DFT results

Formula	Symmetry	Case	Theory	Remark	Result
substitutional Ti on one Sc site 2.6 Å below the Sc-terminated ScSi(010) surface	-	axes c < a < b	BEEF-vdW on rescaled rev-vdW-DF2 geometries	the same calculation in rev-vdW-DF2 missed its lab check on pure metals	substitution energy (Ti taken from solid Ti, Sc returned to solid Sc) 0.41 eV; segregation energy (from the like site 4.8 Å deep, negative if this site is favored) 0.01 eV
electron-induced dipolar dissociation of gaseous CHF2Cl into F⁻ and CHFCl⁺	-	-	r2SCAN-D4//ωB97X-D3(BJ)	not checked against measurements	thermochemical threshold energy at 0 K 10.14 eV
gas-phase reaction Pt(triaz)2 → Pt(triaz) + triaz	-	triaz: 1,3-diisopropyltriazenido	ωB97M-V//PBE0-D3(BJ)	not checked against measurements	bond dissociation enthalpy at 298 K 441.8 kJ/mol; Gibbs energy of reaction at 298 K and 1 bar 366 kJ/mol; Gibbs energy of reaction at 500 K and 1 bar 314 kJ/mol; Gibbs energy of reaction at 700 K and 1 bar 264 kJ/mol
α-quartz SiO2	P3_221	defect pair of silicon-site arsenic and silicon-site carbon, charge +1, C1 symmetry, local vibrational mode: the highest of 2	r2SCAN meta-GGA	its lab check passed, but had no case like this	isotope shift of the harmonic wavenumber (¹³C in place of ¹²C at the defect's C) -39.3 cm-1; isotope shift of the harmonic wavenumber (¹⁸O in place of ¹⁶O at an O 1.28 Å from the defect's C) -12.4 cm-1
wurtzite AlN	-	defect pair of aluminum-site yttrium and an aluminum vacancy defect, overall spin moment 2 μB when the defect charge is -1, 1 μB when it is -2, metastable arrangement when it is -2	DD-r2SCAN + one-dimensional multiphonon theory with HSE06 coupling	from an extrapolated curve; other routes probably dominate; such values missed their lab check badly, and real capture can be far faster	direct multiphonon capture cross-section at 300 K (hole capture at charge -2) 2.4e-24 cm²
hydroxylated α-Al2O3(0001) with a bridging OH density of 15.3 nm⁻²	-	band of the O-H stretch of OH bonded to two Al (the higher in wavenumber of 2 such; 3 modes per cell) at the reacting site before the step O-H* + SiMe3(NMe2) → O-SiMe3* + HNMe2, in-plane cell area of 1.4 nm²	rev-vdW-DF2	not checked against measurements	infrared intensity (per cell, field normal to the surface) 30 km/mol
dissociation of adsorbed MoOF into adsorbed MoF and O on Mo(321)	-	-	rev-vdW-DF2	this method puts whole depositions too far uphill	reaction energy (each species adsorbed separately) -0.10 eV
surface reaction Ta(CH3)2NCl2* → Ta(CH3)NCl2* + CH3* on the N termination of ε-phase TaN(10-11)	-	-	rev-vdW-DF2	-	Ta-C distance in the transition state (breaking bond) 3.37 Å; magnitude of the transition state's imaginary frequency (rigid slab) 68 cm-1; net Bader charge on the adsorbate in the transition state -1.41 e; zero-point correction to the forward barrier -0.05 eV
amorphous InGaZnO_x (In/Ga/Zn molar ratio 2/2/1)	-	In atom (bonded to 6 O; 2.86 Å from the defect) at interstitial H (charge -1; as a hydroxyl; nearest metals Ga at 2.4 Å, In at 2.6 Å, In at 2.6 Å, In at 2.6 Å and In at 2.9 Å)	r2SCAN meta-GGA	not checked against measurements; a learned potential made the glass; it may ionize in a larger cell; metals trap two of the electrons, and in HSE06 such forms are almost never as stable as charge +1; without the cell's charged background, about 0.2 eV higher per unit of positive charge; with the core hole its sign may differ	initial-state In 1s binding-energy shift (relative to its element's mean in the defect-free film) -0.34 eV; initial-state In 1s binding-energy shift (relative to the same atom without the defect) 0.04 eV
gas-phase reaction SiF3(StBu) → SiF3(SH) + Me2C=CH2	-	-	ωB97M-V//PBE0-D3(BJ)	not checked against measurements	reaction enthalpy at 298 K 78.2 kJ/mol; Gibbs energy of reaction at 298 K and 1 bar 23 kJ/mol; Gibbs energy of reaction at 500 K and 1 bar -16 kJ/mol; Gibbs energy of reaction at 700 K and 1 bar -55 kJ/mol
a free-standing (100) film of 7 cation layers cut from polar orthorhombic (Pca21) Hf0.5Zr0.5O2	-	polar axis c, Hf and Zr in alternate planes, bare	r2SCAN+rVV10	not checked against measurements	mean cation Bader charge in cation layer 1 (counted from the polarization's positive face) 2.59 e; mean cation Bader charge in cation layer 2 (counted from the polarization's positive face) 2.66 e; mean cation Bader charge in cation layer 3 (counted from the polarization's positive face) 2.67 e; mean cation Bader charge in cation layer 4 (counted from the polarization's positive face) 2.67 e; mean cation Bader charge in cation layer 5 (counted from the polarization's positive face) 2.67 e; mean cation Bader charge in cation layer 6 (counted from the polarization's positive face) 2.66 e
cubic BAs	F-43m	defect pair of antisite arsenic on the boron sublattice and hydrogen in an interstitial position, lowest-energy configuration for each charge state	HSE06 hybrid DFT	a charge isn't stable at this strain; not checked against measurements	transition level above the valence band top at +2% biaxial strain in the (001) plane in the most favourable orientation (0/-1) 1.435 eV
rutile TiO2 with 2 Ga for Ti and 2 interstitial Li in 8 formula units	-	lowest arrangement found, stress-free, space group C2, the ideal rutile cell's axes a ≤ b	r2SCAN+rVV10	not checked against measurements; functionals give different forms of the rutile cell; undoped rutile TiO2 comes out much too soft; includes local shifts around the defects	mean polar displacement of Ti along a 0.000 Å; mean polar displacement of Ti along b 0.000 Å; mean polar displacement of Ti along c 0.001 Å; ionic polarization from formal charges 3.7 μC/cm²
reaction Al(N(CH3)2)(Me-amd)* → Al(N(CH3)2)* + Me-amd* on Al-terminated θ-CuAl2(001)	-	Me-amd: N,N'-dimethylacetamidinate	optB88-vdW//rev-vdW-DF2	the same calculation in rev-vdW-DF2 missed its lab check	activation barrier from the adsorbed reactant 0.73 eV
cleavage of the Si–O bond by aqueous OH⁻ in the Si(OH)3-OSi(OH)3 cluster model of SiO2	-	no further explicit waters, etchant at 1 mol/L, associative path	ωB97M-V/C-PCM//B3LYP-D4	this method missed its lab check; the change with temperature is unreliable; with so few waters the separated reactants lie too high, so the etchant seems too reactive	log10 of the Eyring rate per bond in s⁻¹ (80 °C, 1 mol/L of etchant) 6.7
clean (100) surface of TiN	-	reaction [C2H3O2]* + Mo(C6H6)2 → [C2H3O2]Mo(C6H6)* + C6H6 at a full inhibitor layer of acetic acid (bound by AcOH → C2H3O2* + ½ H2; 5.6 per nm²), less one molecule per cell,, 1.78 nm² supercell, gas pressure 10 Pa	transition-state theory on optB88-vdW//r2SCAN+rVV10	not checked against measurements; from a constrained structure, not a true saddle; with estimated vibrations	Arrhenius activation energy of the reaction from the adsorbed state (250 °C) 3.42 eV; log10 of the rate constant of the reaction from the adsorbed state in s⁻¹ (250 °C) -20.2
AlCl3 on am-HfO2 with a surface OH concentration of 6.7×10¹⁴ cm⁻²	-	non-dissociative adsorption, θ = 0.84 nm⁻²	rev-vdW-DF2//r2SCAN+rVV10	not checked against measurements; one small patch, and a learned potential made the glass; a bond of the surface opens	adsorption energy (against half a free Al2Cl6 molecule) -2.01 eV
beta-Ga2O3	C2/m	Br migration by the interstitial mechanism, path: the lowest for long-range travel along one line, charge +1	DFT (PBEsol)	not a true saddle in this method; not checked against measurements	migration barrier -0.04 eV; migration volume (positive if pressure raises the barrier) -2.8 Å³; slope of the migration barrier with tensile biaxial strain in the (001) plane 43 meV/%; slope of the migration barrier with tensile strain under uniaxial stress along [100] -62 meV/%
WCl5 on clean MgO(100)	-	non-dissociative adsorption, θ = 0.71 nm⁻²	r2SCAN+rVV10	a bond of the surface opens	deformation energy of the surface 2.04 eV; deformation energy of the adsorbate 1.36 eV; interaction energy of the deformed adsorbate and surface -6.46 eV; nonlocal dispersion term of the adsorption energy -0.52 eV; zero-point energy change on adsorption 0.03 eV; highest harmonic wavenumber of the adsorbate 408 cm-1
gaseous COBr2	-	name: carbonyl bromide	binary-encounter-Bethe (BEB) theory on Hartree-Fock orbitals with an ωB97M-V threshold	not checked against measurements	total electron-impact ionization cross section at 12 eV 0.128 Å²; total electron-impact ionization cross section at 15 eV 1.41 Å²; total electron-impact ionization cross section at 20 eV 3.62 Å²; total electron-impact ionization cross section at 30 eV 6.77 Å²; total electron-impact ionization cross section at 50 eV 9.35 Å²; total electron-impact ionization cross section at 70 eV 9.87 Å²
XeF2 on clean Ge(100)-p(2×2) with buckled dimers	-	coverage 0.78 per nm², reacted: split into Xe (unbound) and 2 × F (on Ge), 2 Xe-F bonds opened	r2SCAN+rVV10	-	nonlocal dispersion term of the adsorption energy -0.17 eV
antipolar orthorhombic (Pbca) ZrO2	-	stress-free	DFT-LDA	-	shortest edge of the pseudocubic cell 4.986 Å; middle edge of the pseudocubic cell 5.031 Å; longest edge of the pseudocubic cell 5.211 Å
WSi2	I4/mmm	stacking fault on (110), with a shift of 1/4[1-11], under 2% compressive biaxial strain in the plane	PBEsol on r2SCAN geometries	the same calculation in r2SCAN missed its lab check	fault energy 531 mJ/m²
amorphous InGaZnO4	-	O atom (bonded to 1 In, 1 Ga and 1 Zn; 2.78 Å from the defect) at interstitial H (charge -1; as a hydroxyl; nearest metals Ga at 2.5 Å, In at 2.7 Å, In at 2.9 Å, In at 2.9 Å and Zn at 3.0 Å)	r2SCAN meta-GGA	such values missed their lab check; a learned potential made the glass; it may ionize in a larger cell; metals trap two of the electrons, and in HSE06 such forms are almost never as stable as charge +1; includes a lasting rearrangement of the glass	quadrupole coupling C_Q of ¹⁷O 4.66 MHz; field-gradient asymmetry η 0.19